First-principles data

| formula | symmetry | case | theory | remark | result |
|---|---|---|---|---|---|
| CH2CHNH2* → CHCHNH2* + H* on Co/Si-terminated CoSi2(110) | - | - | r2SCAN+rVV10//rev-vdW-DF2 | not checked against measurements | reaction energy (each species adsorbed separately) -0.12 eV |
| the aqueous cleavage of the Si-O bond of Si(OH)F2-OSiH3 (a cluster model of SiO2) by F⁻ | - | 4 further explicit waters, etchant at 1 mol/L, associative path | ωB97M-V/SMD//B3LYP-D4 | this method missed its lab check | Gibbs energy of the reactant complex relative to the separated reactants (25 °C) 10.0 kJ/mol; Gibbs energy of the first intermediate relative to the separated reactants (adduct, 25 °C) -20.3 kJ/mol; Gibbs energy of the second transition state relative to the separated reactants (Si-O forms, 25 °C) 7.2 kJ/mol; Gibbs energy of the second intermediate relative to the separated reactants (adduct, 25 °C) 6.6 kJ/mol; Gibbs energy of the third transition state relative to the separated reactants (2 H transfers, 25 °C) 43.1 kJ/mol; Gibbs energy of the third intermediate relative to the separated reactants (adduct, 25 °C) 43.0 kJ/mol |
| θ-Al2O3 | C2/m | F incorporated on the O sublattice adjacent to F incorporated on the O sublattice, charge -1, spin 1/2, on the O site with 3 Al at a mean 1.83 Å and the O site with 3 Al at a mean 1.79 Å, about C1 symmetry, nucleus: Al with 5 O at 1.88 to 2.04 Å, 2.86 Å from the atom with the most spin | DD-PBE0 on HSE06 geometries | the isotropic part lacks core polarization | isotropic ²⁷Al hyperfine coupling a 558 MHz; axial ²⁷Al hyperfine coupling b (A∥ = a + 2b) 20.8 MHz |
| amorphous InZnO_x (In/Zn = 1/5) | - | In atom (bonded to 5 O; 3.59 Å from the defect) at an O vacancy (charge 0; the missing O was bonded to 4 Zn; nearest metals Zn at 1.6 Å, Zn at 1.7 Å, Zn at 1.8 Å, Zn at 2.0 Å and Zn at 3.4 Å) | HSE06 on r2SCAN geometries | such values missed their lab check, which had only other elements; a learned potential made the glass | quadrupole coupling C_Q of ¹¹⁵In -162 MHz |
| amorphous InZnO_x (In/Zn = 1/2) | - | O atom (bonded to 3 In at 2.07 to 2.19 Å), pristine structure from quench run 6 | LAK on r2SCAN geometries | such values missed their lab check; a learned potential made the glass | quadrupole coupling C_Q of ¹⁷O 4.24 MHz |
| amorphous InGaO_x (In/Ga = 1/2) | - | O atom (neighbours Ga at 1.86 Å (which has 4 O), In at 2.06 Å (4 O), In at 2.14 Å (5 O)), quenched, defect-free, sample ID 8, 1 eV broadening applied, energy calibrant: measured ZnO peak | r2SCAN with half a core hole | such values missed their lab check; a learned potential made the glass | onset of the O K-edge absorption (where the cross-section reaches 0.25 Mb) 531.77 eV; centroid of the O K-edge absorption (over 528 to 548 eV) 538.60 eV; peak energy of the O K-edge absorption (1st of 3 peaks) 533.3 eV; peak energy of the O K-edge absorption (2nd of 3 peaks) 537.0 eV; peak energy of the O K-edge absorption (3rd of 3 peaks) 540.5 eV |
| Cl on S's site beside Cl on S's site across the layer in free-standing monolayer 2H-WS2 | - | - | r2SCAN+rVV10 | such values missed their lab check | transition level above valence band (+2/+1) 0.24 eV; transition level below conduction band (+2/+1) 1.73 eV; transition level relative to the vacuum level (+2/+1) -5.71 eV; transition level above valence band (+1/0) 0.98 eV; transition level below conduction band (+1/0) 1.00 eV; transition level relative to the vacuum level (+1/0) -4.98 eV |
| the aqueous cleavage of the Ta-O bond of TaO(OH)2-OTaO(OH)2 (a cluster model of Ta2O5) by HF2⁻ | - | no further explicit waters, etchant at 1 mol/L, a path on which the metal first binds the new group | PBE0-D3(BJ)/SMD//B3LYP-D4 | this method missed its lab check; in ωB97M-V/SMD it lies below a neighboring minimum, so is no barrier from that side; includes the metal's uptake of water; the metal may hold too few waters; with so few waters the separated reactants lie too high, so the etchant seems too reactive; forms with a further bridge, which can be much lower, were left out | Gibbs energy of the second transition state relative to the separated reactants (Ta-F forms and H transfer, 25 °C) -40.3 kJ/mol |
| splitting of surface-bound SiH3Cl into surface-bound SiH2Cl and one hydrogen adatom on the Si termination of C54-TiSi2(111) precovered with N(CH3)2 at an areal density of 3.7 nm⁻² | - | 1.36 nm² surface supercell | optB88-vdW//rev-vdW-DF2 | the same calculation in rev-vdW-DF2 missed its lab check on clean surfaces' barriers; an adsorbed state may be short-lived; it may split as it lands; no saddle, as the path falls straight to the products | energy of the proposed path's top above the adsorbed reactant 0.22 eV |
| CO2 adsorption on Ge(100)-2×1 with a single H on each atom of every dimer | - | not dissociated, surface concentration 0.78E14 cm-2 | rev-vdW-DF2//r2SCAN+rVV10 | not checked against measurements | adsorption energy (negative if bound) -0.15 eV |
| GaAl7N8 | Cm | vanadium (V, which isn't a vacancy) on Al's site, an ordered alloy, on the 4b site with 4 N neighbours at a mean 1.89 Å | r2SCAN with HSE06 band edges | such peaks were too low in GaN; this method missed its lab check on levels | emission peak if radiative (electron capture at charge +1) 1.97 eV |
| SiClI3(ads) → SiI3(ads) + Cl(ads) on hexagonal MoSi2(10-11) (Si termination) | - | - | RPBE//rev-vdW-DF2 | the surface itself rearranges; the reactant is unbound in this method, so this means little | activation barrier from the adsorbed reactant 1.06 eV |
| wurtzite GaN | P6_3mc | Sc incorporated on the Ga sublattice adjacent to Ge incorporated on the Ga sublattice, charge +1, atom: N with 1 Ge at 1.86 Å, 2 Ga at 1.97 to 1.98 Å and 1 Sc at 2.10 Å, 1.9 Å from the defect | r²SCAN | - | Bader charge of N (ground state) -1.67 e; change in the Bader charge of N (from the perfect crystal) -0.06 e |
| monoclinic Ga2O3 | - | Ag incorporated on the Ga sublattice, charge 0, spin 1, on the Ga site with 6 O at a mean 2.00 Å, about Cs symmetry, nucleus: O with 3 Ga at 1.87 to 2.08 Å and 1 Ag at 2.12 Å, 2.12 Å from the atom with the most spin | HSE | - | principal ¹⁷O hyperfine value (smallest in size) -14.9 MHz; principal ¹⁷O hyperfine value (middle in size) -14.9 MHz; principal ¹⁷O hyperfine value (largest in size) -63.8 MHz; core-polarization part of the isotropic ¹⁷O hyperfine coupling 13.6 MHz |
| unpassivated clean InSb(110) surface | - | neutral Mg atom on In's site, surface cell area 1.80 nm² | rev-vdW-DF2//r2SCAN+rVV10 | r2SCAN+rVV10 missed its lab check | segregation energy from the sixth atomic layer to the top atomic layer (negative if favourable) 0.28 eV; segregation energy from the sixth atomic layer to the second atomic layer (negative if favourable) 0.04 eV; segregation energy from the sixth atomic layer to the third atomic layer (negative if favourable) 0.03 eV; segregation energy from the sixth atomic layer to the fourth atomic layer (negative if favourable) 0.00 eV |
| Si dangling bond (backed by two Si and one Ge) with added SH near the interface of SiO2 on Si0.5Ge0.5(001) strained to Si | - | 0.8 Å deep in Si0.5Ge0.5, measured from interface 2 | r²SCAN | one site in one model; shallow levels aren't counted; a lower structure may be missing; its depth differs with its charge | stable charge across the gap of Si0.5Ge0.5 0.00 e |